Computed values

Task: estimate the DFT (r2SCAN) result for Al₂C₂Ta₃Zr (P3m1, no. 156).
Answer: calculated band gap 0.0 eV

Task: estimate the hybrid DFT (HSE06) result for a neutral aluminum-on-gallium antisite (site 2 of 3) in Al₃Ga₃P₅Sb (P3m1, no. 156) (supercell of 36 atoms).
Answer: calculated widest gap near the Fermi level 0.490 eV and calculated gap between filled and empty levels 0.490 eV

Task: estimate the r2SCAN+SOC result for the BaInRh₂ (10-10) surface (R-3m, no. 166) (6.7 Å thick film).
Answer: density of states within about 0.2 eV of the Fermi level 0.790 states/eV per atom

Task: estimate the DFT (r2SCAN) result for a substitutional calcium impurity at the barium site in Ba₂Sr₂Zn (I4/mmm, no. 139) (10% Ca-doped).
Answer: lattice constant a 4.152 Å, lattice constant c 27.76 Å, mean distance from the doped site to its 13 nearest neighbours 3.964 Å and change in volume per atom -2.099 %